DFT results

[SCAN+rVV10] ScRhNi4 (F-43m), neutral Sc vacancy, 24-atom cell: DOS near EF (about ±0.4 eV) = 1.149 states/eV per atom, near-EF spin polarization = -59.13 %, net spin magnetisation per cell = 12.38 μB, maximum atom-resolved spin moment = 0.714 μB
[r2SCAN] NaLaSe2 (R-3m), neutral missing lanthanum atom, pure-element reservoirs, 52-atom supercell: formation energy = 9.77 eV
[HSE06] chalcopyrite CuBSe2: computed largest gap near EF = 2.422 eV, computed ε(lowest unoccupied) − ε(highest occupied) = 2.422 eV
[HSE06] PbClI (P3m1), 2D sheet, N = 4 layers: computed band-gap energy = 3.22 eV
[LDA] Ca3Mg4Y2 (P-3m1), (10-11) slab, 12.9-Å-thick slab (remark: doubtful: it includes the strain energy of another functional's geometry): surface energy = 0.85 J/m2
[HSE06+D3(BJ)] Zr2TiSnTe8 (P2/m), 2D sheet, N = 2 layers: DOS near EF (about ±0.2 eV) = 0.206 states/eV per atom
[r2SCAN] Y3Pd2Sn3 (P31m), platinum dopant on a palladium site, 1-in-6 replacement: cell length a = 7.635 Å, unit cell dimension c = 3.726 Å, average distance from the dopant site to its 9 nearest neighbors = 2.948 Å, volume change per atom = -0.018 %
[r2SCAN] YCu6Ge2 (P4/mmm), neutral missing copper atom (6-fold site), 36-atom host supercell: average displacement of first-nearest-neighbor atoms away from the defect site = -0.136 Å, maximum displacement of a host atom from its unrelaxed position = 0.183 Å